Calculated properties

1. BaHf₂O₅ [C2/m], (100) surface, top layer O, then HfO, from the bulk band edges: hybrid DFT (HSE06) ionization energy 6.2 eV